Computed values

| Crystal | Space group | Case | Theory | Result |
|---|---|---|---|---|
| Ti2Co | I4/mmm, tetragonal | +2.4% [110] uniaxial strain, lateral dimensions fixed | r2SCAN-L | density of states within about 0.2 eV of the Fermi energy 0.805 states/eV per atom; ⟨vF⟩ 3.248 10⁵ m/s; spin polarization P close to the Fermi level -2.48 %; largest single-site spin moment (m_max) 0.865 μ_B |
| Mg4PdCu2 | R-3m, rhombohedral | - | MS2 | density of states within about 0.2 eV of the Fermi energy 0.365 states/eV per atom |
| Ti2Fe3Al | P4/mmm, tetragonal | +3% [001] uniaxial strain, lateral dimensions fixed | PBEsol | density of states within about 0.2 eV of the Fermi energy 0.992 states/eV per atom; strain energy Es 10.88 meV per atom; longitudinal stress in uniaxial tension (+) or compression (−) 9.983 GPa |
| VRe | P21/m | +4.5% shear strain between [010] and [100] | r2SCAN | density of states within about 0.2 eV of the Fermi energy 0.545 states/eV per atom; ⟨vF⟩ 5.452 10⁵ m/s; strain energy Es 13.24 meV per atom; σ_shear 6.805 GPa |
| B5P2NSb2 | R3m, rhombohedral | - | HLE17 | density of states within about 0.2 eV of the Fermi energy 0.059 states/eV per atom |
| ordered K0.5Na0.5NbSe3 | Pmm2, orthorhombic | - | AM05 | density of states within about 0.2 eV of the Fermi energy 0.117 states/eV per atom |
| Ti3MoN4 | R-3m, rhombohedral | biaxially strained by +3% in the (0001) plane | r2SCAN | density of states within about 0.2 eV of the Fermi energy 0.492 states/eV per atom; strain energy Es 25.09 meV per atom; average in-plane stress (σxx + σyy)/2 (tensile > 0) 13.97 GPa |
| AlFe2Si | Fm-3m | - | OFR2 | density of states within about 0.2 eV of the Fermi energy 0.821 states/eV per atom; ⟨vF⟩ 3.252 10⁵ m/s |
| ZrFeRhTl | F-43m, cubic | - | vdW-DF3-opt1 | density of states within about 0.2 eV of the Fermi energy 0.312 states/eV per atom; ⟨vF⟩ 2.671 10⁵ m/s |
| BaPdSiGe2 | I4mm | - | r2SCAN+rVV10 | density of states within about 0.2 eV of the Fermi energy 0.377 states/eV per atom |
| Gd2Zn2Cu | C2/m, monoclinic | - | vdW-DF-cx+U | density of states within about 0.2 eV of the Fermi energy 0.809 states/eV per atom; spin polarization P close to the Fermi level 11.06 %; largest single-site spin moment (m_max) 7.010 μ_B |
| Ga3AlAsBi3 | Pmm2 | - | vdW-DF3-opt1 | density of states within about 0.2 eV of the Fermi energy 0.072 states/eV per atom |
| Y6PdIn2 | P-62m, hexagonal | +3.6% [1-100]/[11-20] shear strain | PBEsol | density of states within about 0.2 eV of the Fermi energy 1.477 states/eV per atom; strain energy Es 2.635 meV per atom; σ_shear 0.875 GPa |
| RhCu6Pt | P-6m2, hexagonal | - | PBEsol | density of states within about 0.2 eV of the Fermi energy 0.603 states/eV per atom; Hill shear modulus 43.66 GPa; Hill-averaged Young's modulus 121.9 GPa; elastic tensor component C11 257.3 GPa; elastic tensor component C12 197.7 GPa; elastic tensor component C13 131.9 GPa |
| Ni2In3 | P-3m1, trigonal | -1.2% uniaxial strain parallel to [0001] | LDA (VWN) | density of states within about 0.2 eV of the Fermi energy 0.345 states/eV per atom |
| Hf2ZrSe4Te2 | P-3m1, trigonal | biaxially strained by +1.5% in the (0001) plane | rev-vdW-DF2 | density of states within about 0.2 eV of the Fermi energy 0.185 states/eV per atom; strain energy Es 4.188 meV per atom; average in-plane stress (σxx + σyy)/2 (tensile > 0) 1.634 GPa |
| Pt2Mo-type VNi2 | - | biaxially strained by +2.4% in the (001) plane | r2SCAN | density of states within about 0.2 eV of the Fermi energy 0.900 states/eV per atom; ⟨vF⟩ 3.393 10⁵ m/s; average in-plane stress (σxx + σyy)/2 (tensile > 0) 9.705 GPa |
| RePd5 | Cmmm, orthorhombic | biaxially strained by -2.4% in the (001) plane | HSE06 | density of states within about 0.2 eV of the Fermi energy 0.645 states/eV per atom; strain energy Es 17.00 meV per atom; average in-plane stress (σxx + σyy)/2 (tensile > 0) -8.212 GPa |
| TiRh4In3 | I4/mmm, tetragonal | - | LAK | density of states within about 0.2 eV of the Fermi energy 0.414 states/eV per atom |
| Ag7Co3 | C2/m, monoclinic | - | r2SCAN | density of states within about 0.2 eV of the Fermi energy 0.449 states/eV per atom; spin polarization P close to the Fermi level -44.42 %; largest single-site spin moment (m_max) 2.050 μ_B |
| Hf3FeRh2 | P4/mmm, tetragonal | biaxially strained by +2.4% in the (001) plane | WC | density of states within about 0.2 eV of the Fermi energy 0.722 states/eV per atom; spin polarization P close to the Fermi level 22.84 %; largest single-site spin moment (m_max) 1.032 μ_B |
| Ta3Cr4 | I4/mmm, tetragonal | - | PBEsol | density of states within about 0.2 eV of the Fermi energy 0.767 states/eV per atom; Hill shear modulus 81.35 GPa; Hill-averaged Young's modulus 219.4 GPa; elastic tensor component C11 418.9 GPa; elastic tensor component C12 145.7 GPa; elastic tensor component C13 158.9 GPa |
| V5Co | Cmmm, orthorhombic | - | HSE06 | density of states within about 0.2 eV of the Fermi energy 0.554 states/eV per atom |
| Co5PtNi2 | I4/mmm, tetragonal | - | AM05 | density of states within about 0.2 eV of the Fermi energy 1.136 states/eV per atom; spin polarization P close to the Fermi level -72.38 %; largest single-site spin moment (m_max) 1.682 μ_B |